Simulation summary

Calculations on the 10 O atoms (those within 4 Å of the defect) at an O vacancy (charge 0; the missing O was bonded to 1 In, 1 Ga and 1 Zn; nearest metals Zn at 1.6 Å, Ga at 1.8 Å, In at 2.5 Å, Zn at 2.6 Å and In at 3.1 Å) in low-density amorphous structure of InGaZnO$_4$ at 5.24 grams per cubic centimetre with r²SCAN (remark: not checked against measurements; a learned potential made the glass) yield an average defect-induced change in the initial-state O 1s binding energy of the same atoms of -0.20 eV.